Task: estimate the r2SCAN+rVV10 result for Rb2SBr6 (Fm-3m).
Answer: CBM effective mass 0.35 m₀